First-principles data

DFT-r2SCAN predicts that Nb2PdIn (space group #51) has an In 5p electron count per atom (filled states) of 2.2 and a normalized first moment of the occupied In 5p projected density of states about E_F of -3.35 eV.

r2SCAN+rVV10 predicts that CaSb3O4Br3 (space group #107) has a Br 4p electron count per atom (filled states) of 5.5 and a Br 4p-band center vs. VBM (occupied states) of -2.26 eV.

DFT-r2SCAN predicts that Na6HgCl8 (space group #225) has a Hg 5d electron count per atom (filled states) of 10, a Hg 5d-band center vs. VBM (occupied states) of -4.99 eV, a Cl 3p electron count per atom (filled states) of 5.7 and a Cl 3p-band center vs. VBM (occupied states) of -1.43 eV.

DFT-r2SCAN gives cubic rubidium hexafluorogermanate a Rb 4p electron count per atom (filled states) of 6.0, a Rb 4p-band center vs. VBM (occupied states) of -6.25 eV, a Ge 4s electron count per atom (filled states) of 0.5, a Ge 4s-band center vs. VBM (occupied states) of -5.91 eV, a Ge 4p electron count per atom (filled states) of 0.7 and a Ge 4p-band center vs. VBM (occupied states) of -3.19 eV.

DFT-r2SCAN gives Hf2MnSi2 (space group #12) a Hf 5d electron count per atom (filled states) of 3.2, a normalized first moment of the occupied Hf 5d projected density of states about E_F of -2.52 eV, a Mn 3d electron count per atom (filled states) of 5.9, a normalized first moment of the occupied Mn 3d projected density of states about E_F of -2.46 eV, a Si 3p electron count per atom (filled states) of 3.0 and a normalized first moment of the occupied Si 3p projected density of states about E_F of -3.80 eV.

DFT-r2SCAN predicts that TaVPdAu (space group #99) has a Ta 5d electron count per atom (filled states) of 3.9, a normalized first moment of the occupied Ta 5d projected density of states about E_F of -2.50 eV, a V 3d electron count per atom (filled states) of 3.9, a normalized first moment of the occupied V 3d projected density of states about E_F of -1.60 eV, a Pd 4d electron count per atom (filled states) of 9.2 and a normalized first moment of the occupied Pd 4d projected density of states about E_F of -3.69 eV.

r2SCAN+U gives AgFe(CO3)2 (space group #148) an O 2p electron count per atom (filled states) of 4.8 and an O 2p-band center vs. VBM (occupied states) of -4.44 eV.

DFT-r2SCAN gives Sc8Ru2Al (space group #44) a Sc 3d electron count per atom (filled states) of 1.8, a normalized first moment of the occupied Sc 3d projected density of states about E_F of -1.46 eV, a Ru 4d electron count per atom (filled states) of 7.5, a normalized first moment of the occupied Ru 4d projected density of states about E_F of -2.13 eV, an Al 3p electron count per atom (filled states) of 2.9 and a normalized first moment of the occupied Al 3p projected density of states about E_F of -2.03 eV.

DFT-r2SCAN predicts that SrPtZn2Ga (space group #44) has a Ga 4p electron count per atom (filled states) of 3.0 and a normalized first moment of the occupied Ga 4p projected density of states about E_F of -2.67 eV.

DFT-r2SCAN predicts that Heusler YPd2Pb (space group #225) has a Pb 6p electron count per atom (filled states) of 2.9 and a normalized first moment of the occupied Pb 6p projected density of states about E_F of -2.94 eV.

DFT-r2SCAN gives Y6PtS5 (space group #12) an Y 4d electron count per atom (filled states) of 2.1, a Pt 5d electron count per atom (filled states) of 8.9, a normalized first moment of the occupied Pt 5d projected density of states about E_F of -3.70 eV, a S 3p electron count per atom (filled states) of 4.7 and a normalized first moment of the occupied S 3p projected density of states about E_F of -5.19 eV.

DFT-r2SCAN predicts that GaPO3S (space group #1) has a Ga 4s electron count per atom (filled states) of 0.6, a Ga 4s-band center vs. VBM (occupied states) of -7.44 eV, a Ga 4p electron count per atom (filled states) of 0.9, a Ga 4p-band center vs. VBM (occupied states) of -4.77 eV, a P 3p electron count per atom (filled states) of 1.2 and a P 3p-band center vs. VBM (occupied states) of -5.57 eV.

DFT-r2SCAN gives Nb3Fe8Ga (space group #156) a Ga 4p electron count per atom (filled states) of 2.7 and a normalized first moment of the occupied Ga 4p projected density of states about E_F of -3.59 eV.

r2SCAN+U gives Ba2YCr3O7 (space group #47) a Ba 5p electron count per atom (filled states) of 5.9, a Ba 5p-band center vs. VBM (occupied states) of -12.24 eV, an Y 4d electron count per atom (filled states) of 1.2, an Y 4d-band center vs. VBM (occupied states) of -4.45 eV, a Cr 3d electron count per atom (filled states) of 4.3 and a Cr 3d-band center vs. VBM (occupied states) of -2.55 eV.

DFT-r2SCAN gives BaAu3In2 (space group #63) an In 5p electron count per atom (filled states) of 2.5 and a normalized first moment of the occupied In 5p projected density of states about E_F of -3.31 eV.

DFT-r2SCAN predicts that GaHfTa2N2 (space group #194) has a Ta 5d electron count per atom (filled states) of 3.7, a normalized first moment of the occupied Ta 5d projected density of states about E_F of -3.51 eV, a N 2p electron count per atom (filled states) of 4.1 and a normalized first moment of the occupied N 2p projected density of states about E_F of -6.76 eV.

r2SCAN+rVV10 predicts that Y8Sn3BiTe4 (space group #166) has a Bi 6s electron count per atom (filled states) of 1.6, a normalized first moment of the occupied Bi 6s projected density of states about E_F of -11.26 eV, a Bi 6p electron count per atom (filled states) of 3.9, a normalized first moment of the occupied Bi 6p projected density of states about E_F of -2.64 eV, a Te 5s electron count per atom (filled states) of 1.7 and a normalized first moment of the occupied Te 5s projected density of states about E_F of -12.36 eV.

r2SCAN+rVV10 predicts that BiGeTe3 (space group #162) has a Te 5s electron count per atom (filled states) of 1.8, a Te 5s-band center vs. VBM (occupied states) of -11.04 eV, a Te 5p electron count per atom (filled states) of 4.2 and a Te 5p-band center vs. VBM (occupied states) of -2.53 eV.

DFT-r2SCAN predicts that Y2NiGe6 (space group #38) has an Y 4d electron count per atom (filled states) of 2.2, a normalized first moment of the occupied Y 4d projected density of states about E_F of -2.80 eV, a Ni 3d electron count per atom (filled states) of 8.9, a normalized first moment of the occupied Ni 3d projected density of states about E_F of -2.49 eV, a Ge 4s electron count per atom (filled states) of 1.4 and a normalized first moment of the occupied Ge 4s projected density of states about E_F of -8.73 eV.

DFT-r2SCAN predicts that YIr4B4 (space group #86) has an Y 4d electron count per atom (filled states) of 1.9, a normalized first moment of the occupied Y 4d projected density of states about E_F of -3.41 eV, an Ir 5d electron count per atom (filled states) of 7.8, a normalized first moment of the occupied Ir 5d projected density of states about E_F of -4.11 eV, a B 2p electron count per atom (filled states) of 2.5 and a normalized first moment of the occupied B 2p projected density of states about E_F of -5.45 eV.

r2SCAN+rVV10 predicts that C3H6N8 (space group #2) has a C 2p electron count per atom (filled states) of 1.8, a C 2p-band center vs. VBM (occupied states) of -6.67 eV, a H 1s electron count per atom (filled states) of 0.5, a H 1s-band center vs. VBM (occupied states) of -8.09 eV, a N 2p electron count per atom (filled states) of 3.6 and a N 2p-band center vs. VBM (occupied states) of -5.46 eV.

r2SCAN+U predicts that La4CuZnRh2O12 (space group #2) has a La 5d electron count per atom (filled states) of 1.1, a La 5d-band center vs. VBM (occupied states) of -3.65 eV, a La 4f electron count per atom (filled states) of 0.2, a La 4f-band center vs. VBM (occupied states) of -2.60 eV, a Cu 3d electron count per atom (filled states) of 9.2 and a Cu 3d-band center vs. VBM (occupied states) of -4.01 eV.

r2SCAN+rVV10 predicts that Tl2CrU2S6 (space group #12) has a U 5f electron count per atom (filled states) of 3.0, a normalized first moment of the occupied U 5f projected density of states about E_F of -0.89 eV, a S 3p electron count per atom (filled states) of 4.5 and a normalized first moment of the occupied S 3p projected density of states about E_F of -3.59 eV.

r2SCAN+rVV10 gives GaSnBiTe (space group #160) a Bi 6s electron count per atom (filled states) of 1.8, a normalized first moment of the occupied Bi 6s projected density of states about E_F of -10.78 eV, a Bi 6p electron count per atom (filled states) of 3.2, a normalized first moment of the occupied Bi 6p projected density of states about E_F of -2.50 eV, a Te 5s electron count per atom (filled states) of 1.7 and a normalized first moment of the occupied Te 5s projected density of states about E_F of -11.89 eV.